First-principles data

crystal & system & functional & remark & ¹⁷O QCC (C_Q) [MHz] \\
\hline
amorphous InGaZnO4 & O atom (bonded to 2 In and 1 Ga; 3.03 Å from the defect) at interstitial H (charge -1; as H on metal; nearest metals Zn at 1.6 Å, Zn at 1.7 Å, Ga at 2.5 Å, Ga at 2.8 Å and In at 3.5 Å) & HSE06 on r2SCAN geometries & such values missed their lab check; a learned potential made the glass; usually not the lowest form at this charge; includes a lasting rearrangement of the glass & 5.76 \\